First-principles data

formula  symmetry  case  method  result
Cs2RbAl2AsSe3  P21/m  -  HSE06 hybrid DFT  theoretical direct band gap 2.55 eV; theoretical band gap including spin-orbit coupling 2.51 eV
FeTi6GeO16  Pmmn  element: O, face: (0 0 1)  r²SCAN+U  E_f(V_O) at the surface -0.23 eV